Calculated properties

Ca2PtH4 in Pmmn by DFT (r2SCAN) -> Pt 5d PDOS per atom integrated over occupied states 9.2, platinum 5d band centre (filled states only, valence band top at zero) -3.52 eV, H 1s PDOS per atom integrated over occupied states 1.4, hydrogen 1s band centre (filled states only, valence band top at zero) -4.68 eV
C12H8O2 in P21/c by r2SCAN+rVV10 -> me* 2.50 mₑ